First-principles data

Crystal	Space group	System	Functional	Remark	Result	measured
In2GaAl3P6	P-4m2	ε_biax = -1% in the (110) plane	GGA-PBEsol	doubtful	electron band mass 0.34 m₀	-
SiGe	P-3m1	-	GGA-PBE	-	Debye temperature from elastic wave velocities 449.2 K	-
V2CSi	R-3m	same cell size and shape as Ta2CSi	r²SCAN	-	DOS within ~0.2 eV of EF 1.088 states/eV per atom; Fermi-surface average of vF 2.817 10⁵ m/s	-
GeSi9	Cm	-	PET-MAD-S 1.6 (machine-learned potential)	-	atomic volume 20.4 A^3/atom	-
Hf2ZrNbO8	Pmm2	+1% biaxial strain in the (001) plane	GGA-PBEsol	-	calculated VBM–CBM gap 0.00 eV	-
La3ReO8	Cmcm	sheared by +1.12% between the [010] and [100] axes	HSE06@PBE	-	calculated VBM–CBM gap 3.42 eV	-
La3AlP	Pm-3m	-	GGA-PBEsol	-	bulk modulus B0 52 GPa	-
InGa2Al2As5	I-4m2	(001)-plane biaxial strain: +3%, cell clamped out of plane	PBE+D3(BJ)	-	calculated VBM–CBM gap 0.29 eV	-
AlBP2	R3m	-	GGA-PBEsol	-	volumetric mass density 2.615 g/cm³; mean distance to the closest neighbouring atom 2.076 Å; a-axis lattice constant 3.505 Å; cell length c 17.86 Å; first-shell ⟨d⟩ at the P site 2.134 Å	-
TiNi3	Pm-3m	same cell size and shape as FeNi3	revPBE	-	magnetization M 0.00 μB/atom	-
Pt2NiCu3	P-3m1	-	MACE-MPA-0 (machine-learned potential)	without LO-TO splitting	highest optical phonon frequency at Γ 240 cm⁻¹	-
fluorite-type silica	Fm-3m	-	PBE0@PBE	-	calculated VBM–CBM gap 4.04 eV	SiO2 (phase not stated): band gap 9.0 eV (indirect)
TiZr3O8	P-4m2	-	MACE-MPA-0 (machine-learned potential)	-	ΔEf -3.34 eV per atom	-
Sc6Lu2CN	Fm-3m	-	PET-OMat-S (machine-learned potential)	-	G_VRH 29.32 GPa; modulus of elasticity (Hill average) 78.13 GPa; single-crystal elastic constant C11 106.9 GPa; single-crystal elastic constant C12 63.14 GPa; single-crystal elastic constant C44 35.67 GPa	-
AgFeInF6	P321	-	r²SCAN	-	largest local spin magnetic moment μ_spin 3.730 μ_B	-
BaSrZrSnO6	F-43m	-1.5% uniaxial strain along [001]	GGA-PBEsol	-	E_strain 2.835 meV per atom; uniaxial stress (tension positive) -4.377 GPa	-